Compound & Case & Theory & Remark & Result \\
\hline
bare p(2×2)-reconstructed Si$_{0.5}$Ge$_{0.5}$(100) with buckled dimers & etch step CH3Cl(g) → CH3 (on 1 Ge) + Cl (on 1 Si) (CH3Cl breaking its C-Cl bond), 1.22 nm² surface cell & RPBE//r2SCAN+rVV10 & not checked against measurements; one random arrangement of the alloy & reactant adsorption energy (negative if bound) 0.11 eV; energy of reaction (infinitely separated reactants to product) -1.97 eV \\
(100)-oriented LiF surface & ligand transfer F* + Al(NMe2)3 → NMe2* + AlF(NMe2)2, which hands NMe2 to a top Li atom (originally bonded to 5 F), 1.18 nm² surface cell & HSE06-D3(BJ)//r2SCAN+rVV10 & not checked against measurements & adsorption energy before reaction (negative if bound) -1.79 eV; reaction energy with the surface in its lowest-energy configuration found, separated reactants to separated products 1.68 eV \\
α-cristobalite SiO2(101) with 4.9 single silanols per nm² & reaction O-WF5* + tBuOH → O-WF4(OtBu)* + HF (co-reactant's ligand exchange; following O-H* + WF6 → O-WF5* + HF; the grafted W is bonded to one O of the surface), 1.63 nm² cell & RPBE//r2SCAN+rVV10 & not checked against measurements & reactant adsorption energy (negative if bound) -0.23 eV; energy of the separated products relative to the separated reactants 0.09 eV; reaction energy ΔE$_{r}$ before product desorption, referenced to the separated reactants 0.35 eV; desorption energy of the gas-phase product -0.26 eV \\
β-Si$_{3}$N$_{4}$(0001) slab with 6.0 NH$_{2}$ and 6.0 NH surface sites per nm² & reaction N-H* + TiBr4 → N-TiBr3* + HBr (first ligand exchange), 1.50 nm² supercell & r2SCAN+rVV10 & not checked against measurements & reactant adsorption energy (negative if bound) -0.89 eV; energy of the separated products relative to the separated reactants -0.02 eV; reaction energy ΔE$_{r}$ before product desorption, referenced to the separated reactants -0.19 eV; desorption energy of the gas-phase product 0.17 eV \\
(2×1)-reconstructed Ge(100) surface with each dimer atom capped by a single H & etch step (*Ge)2(*GeH)GeF + H2O(g) → (*Ge)2GeF(OH) + *GeH2 (H2O breaking the Ge-Ge dimer bond), 1.28 nm² surface cell & HSE06-D3(BJ)//r2SCAN+rVV10 & not checked against measurements & reactant adsorption energy (negative if bound) -0.41 eV \\
bare (10$\bar{1}$0) surface of wurtzite ZnO & reaction ZrCp(NMe2)3 → Zr(C5H5)(NMe2)2* + NMe2* (dissociative adsorption), 1.34 nm² surface cell & HSE06-D3(BJ)//r2SCAN+rVV10 & not checked against measurements & adsorption energy before reaction (negative if bound) -3.16 eV; E$_{rxn}$ (product vs. separated reactants) -3.31 eV; energy of the product at the best site found, relative to the separated reactants -4.09 eV \\
otherwise H-terminated Si(110) & reaction SiCl4(g) → SiCl3* + Cl* (dissociative adsorption) at two top atoms that face each other across a trough (bare Si and bare Si), 1.25 nm² surface cell & RPBE//r2SCAN+rVV10 & not checked against measurements & adsorption energy before reaction (negative if bound) 0.20 eV; E$_{rxn}$ (product vs. separated reactants) -1.25 eV \\
hydroxylated hexagonal La2O3(0001), with 10.0 OH per nm² & reaction O-H* + HfCp(NMe2)3 → O-Hf(C5H5)(NMe2)2* + HNMe2 (first ligand exchange), 1.20 nm² supercell & r2SCAN+rVV10 & not checked against measurements; includes a rearrangement of the surface & reactant adsorption energy (negative if bound) -1.45 eV \\
(11$\bar{2}$0) surface of 4H-SiC with H adsorbed on the remaining sites & reaction Si2H6(g) → SiH3* + SiH3* (dissociative adsorption; SiH3 goes to the Si atom and SiH3 to the C atom) at two bonded surface atoms (bare Si and bare C), 1.07 nm² supercell & RPBE//r2SCAN+rVV10 & not checked against measurements & reactant adsorption energy (negative if bound) 0.22 eV; energy change on forming the product from the separated reactants -1.09 eV \\
amorphous InGaZnO4 with 6.9 OH per nm² & reaction OH* + H2S → SH* + H2O (surface group's replacement), 1.16 nm² cell & rev-vdW-DF2//r2SCAN+rVV10 & not checked against measurements; one patch of a glass that a learned potential made & reactant adsorption energy (negative if bound) -0.53 eV; ΔE$_{rxn}$ (separated reactants → separated products, best site found) -0.51 eV \\
bare GaN(10-10) & reaction ZnEt2 → ZnEt* + Et* (dissociative adsorption), 0.99 nm² supercell & RPBE//r2SCAN+rVV10 & not checked against measurements; crowded by its periodic images & reactant adsorption energy (negative if bound) -0.02 eV \\
chlorine-terminated m-HfO$_{2}$($\bar{1}$11) with a Cl surface density of 9.2 nm⁻² & ligand transfer Cl* + H(Me2amd) → Me2amd* + HCl (Me2amd = N,N'-dimethylacetamidinate), which hands Me2amd to a top Hf atom (originally bonded to 4 O and 3 Cl), 1.31 nm² surface cell & RPBE//r2SCAN+rVV10 & not checked against measurements; includes the strain of a crowded layer & adsorption energy before reaction (negative if bound) 0.34 eV; reaction energy with the surface in its lowest-energy configuration found, separated reactants to separated products 2.12 eV \\